Computed values

We ran HSE06 hybrid DFT on Sc on Hf's site next to Si on Hf's site in monoclinic HfO2 [P21/c] (charge 0, spin 1/2, about C1 symmetry, nucleus: O with 1 Si at 1.73 Å and 1 Hf at 2.21 Å, with the most spin) (remark: a lower, rearranged state exists) and found that its isotropic hyperfine interaction with the oxygen-17 nucleus is -68.5 MHz, its ¹⁷O anisotropic hfi parameter (A∥ − a)/2 is -84.7 MHz, its C_Q(¹⁷O) is 8.43 MHz, its η_EFG is 0.67, its Voronoi spin population of the atom is 0.518 electrons and its site-projected net spin of s character (PAW sphere) is 0.012 electrons.
We ran DD-PBE0 on HSE06 geometries on a Cl_O-Sc_Zr pair in monoclinic zirconium dioxide [P21/c, No. 14] (charge -1, spin 1/2, on the O site with 3 Zr at a mean 2.09 Å, about C1 symmetry, nucleus: O with 4 Zr at 2.11 to 2.30 Å, 2.11 Å from the atom with the most spin) and found that its isotropic hyperfine interaction with the oxygen-17 nucleus is 1.47 MHz, its ¹⁷O anisotropic hfi parameter (A∥ − a)/2 is -6.54 MHz, its C_Q(¹⁷O) is -0.38 MHz and its Voronoi spin population of the atom is 0.071 electrons.
We ran PBEsol on HSE06 geometries on an Ag_Zn-Ga_Zn pair in B4 zinc oxide (charge +1, spin 1/2, about C1 symmetry, nucleus: O with 3 Zn at 1.93 to 1.99 Å and 1 Ag at 2.08 Å, 2.08 Å from the atom with the most spin) and found that its isotropic hyperfine interaction with the oxygen-17 nucleus is -10.3 MHz, its ¹⁷O anisotropic hfi parameter (A∥ − a)/2 is -21.1 MHz, its C_Q(¹⁷O) is -1.59 MHz and its Voronoi spin population of the atom is 0.133 electrons.
When a Li_Mg-Na_Mg pair in periclase (magnesium oxide) (charge 0, spin 1, about C2v symmetry, nucleus: O with 6 Mg at 2.10 to 2.17 Å, 2.73 Å from the atom with the most spin, mean of 2 alike) is calculated with DD-PBE0 on HSE06 geometries (remark: HSE06, which gave the structure, may spread the hole too far), the isotropic hyperfine interaction with the oxygen-17 nucleus is -8.11 MHz, the ¹⁷O anisotropic hfi parameter (A∥ − a)/2 is -9.26 MHz, the C_Q(¹⁷O) is -2.20 MHz and the Voronoi spin population of the atom is 0.107 electrons.
When a Hg_Ge center in tetragonal germania (charge +1, spin 1/2, about D2h symmetry, nucleus: O with 2 Ge at 1.83 Å and 1 Hg at 2.08 Å, 2.08 Å from the atom with the most spin, mean of 2 alike) is calculated with r2SCAN on HSE06 geometries (remark: in a test radical the isotropic part was over 25% off the all-electron value), the isotropic hyperfine interaction with the oxygen-17 nucleus is -97.1 MHz and the ¹⁷O anisotropic hfi parameter (A∥ − a)/2 is -37.2 MHz.
We ran PBEsol on HSE06 geometries on a Ca_Al-Cl_O pair in α-aluminum oxide [R-3c, No. 167] (charge +1, spin 1/2, about C1 symmetry, nucleus: O with 3 Al at 1.85 to 1.94 Å, 1 Ca at 2.09 Å and 1 O at 2.09 Å, 2.09 Å from the atom with the most spin) and found that its isotropic hyperfine interaction with the oxygen-17 nucleus is -58.1 MHz, its ¹⁷O anisotropic hfi parameter (A∥ − a)/2 is -57.9 MHz, its C_Q(¹⁷O) is -4.66 MHz and its Voronoi spin population of the atom is 0.355 electrons.
When a Cl_O-Mg_Ga pair in monoclinic gallium(III) oxide (charge +1, spin 1/2, on the O site with 3 Ga at a mean 1.91 Å and the Ga site with 6 O at a mean 2.00 Å, about C1 symmetry, nucleus: O with 3 Ga at 1.85 to 1.93 Å, 2.74 Å from the atom with the most spin) is calculated with DD-PBE0 on HSE06 geometries, the isotropic hyperfine interaction with the oxygen-17 nucleus is -5.47 MHz, the ¹⁷O anisotropic hfi parameter (A∥ − a)/2 is -5.84 MHz, the C_Q(¹⁷O) is 6.68 MHz and the Voronoi spin population of the atom is 0.030 electrons.
When a Ge_La-Ge_La pair in A-type lanthana (charge +1, spin 1/2, about C1 symmetry, nucleus: O with 5 La at 2.42 to 2.82 Å, 3.31 Å from the atom with the most spin, mean of 2 alike) is calculated with r2SCAN on HSE06 geometries (remark: this charge is never the stable one; in a test radical the isotropic part was over 25% off the all-electron value), the isotropic hyperfine interaction with the oxygen-17 nucleus is -11.7 MHz and the ¹⁷O anisotropic hfi parameter (A∥ − a)/2 is -4.20 MHz.
When a Zr_Si-Zr_Si pair in quartz (silica) [P3221, No. 154] (charge -1, spin 1/2, about C1 symmetry, nucleus: O with 1 Si at 1.59 Å and 1 Zr at 1.97 Å, 4.64 Å from the atom with the most spin) is calculated with HSE06 hybrid DFT (remark: a lower, rearranged state exists), the isotropic hyperfine interaction with the oxygen-17 nucleus is -14.8 MHz, the ¹⁷O anisotropic hfi parameter (A∥ − a)/2 is -3.16 MHz, the C_Q(¹⁷O) is -2.79 MHz, the η_EFG is 0.10, the Voronoi spin population of the atom is 0.020 electrons and the site-projected net spin of s character (PAW sphere) is 0.002 electrons.
We ran r2SCAN on HSE06 geometries on an Al_Y-V_O pair in cubic yttria (charge +1, spin 1/2, on the Y site with 6 O at a mean 2.28 Å, about C1 symmetry, nucleus: O with 4 Y at 2.20 to 2.36 Å, 6.09 Å from the atom with the most spin) (remark: in a test radical the isotropic part was over 25% off the all-electron value) and found that its isotropic hyperfine interaction with the oxygen-17 nucleus is -11.3 MHz and its ¹⁷O anisotropic hfi parameter (A∥ − a)/2 is -1.54 MHz.
When a Ga_Ti-V_O pair in rutile titanium dioxide (charge +2, spin 1/2, about C1 symmetry, nucleus: O with 1 Ga at 2.02 Å and 2 Ti at 2.14 to 2.18 Å, with the most spin) is calculated with DD-PBE0 on HSE06 geometries, the isotropic hyperfine interaction with the oxygen-17 nucleus is -43.1 MHz, the ¹⁷O anisotropic hfi parameter (A∥ − a)/2 is -125 MHz, the C_Q(¹⁷O) is -12.6 MHz and the Voronoi spin population of the atom is 0.838 electrons.
When a Ga_Hf-La_Zr pair in ordered Hf0.5Zr0.5O2 [Pc, No. 7] (polar orthorhombic phase, Hf and Zr in alternate (001) planes, charge -1, spin 1/2, about C1 symmetry, nucleus: O with 2 Zr at 2.04 to 2.17 Å and 1 Hf at 2.13 Å, 2.58 Å from the atom with the most spin) is calculated with PBEsol on HSE06 geometries (remark: this charge is never the stable one), the isotropic hyperfine interaction with the oxygen-17 nucleus is -5.59 MHz, the ¹⁷O anisotropic hfi parameter (A∥ − a)/2 is -10.0 MHz, the C_Q(¹⁷O) is 0.60 MHz and the Voronoi spin population of the atom is 0.064 electrons.
We ran r2SCAN on HSE06 geometries on Al on Si's site next to P on Si's site in HfSiO4 [I41/amd] (charge -1, spin 1/2, about C1 symmetry, nucleus: O with 1 P at 1.69 Å and 2 Hf at 2.11 to 2.17 Å, 1.69 Å from the atom with the most spin) (remark: this charge is never the stable one; in a test radical the isotropic part was over 25% off the all-electron value) and found that its isotropic hyperfine interaction with the oxygen-17 nucleus is -156 MHz and its ¹⁷O anisotropic hfi parameter (A∥ − a)/2 is -27.1 MHz.
When Au on Sn's site in rutile SnO2 [P42/mnm] (charge 0, spin 1/2, about C2h symmetry, nucleus: O with 1 Au at 2.02 Å and 2 Sn at 2.09 Å, 2.02 Å from the atom with the most spin, mean of 2 alike) is calculated with r2SCAN on HSE06 geometries (remark: in a test radical the isotropic part was over 25% off the all-electron value), the isotropic hyperfine interaction with the oxygen-17 nucleus is -18.4 MHz and the ¹⁷O anisotropic hfi parameter (A∥ − a)/2 is -3.81 MHz.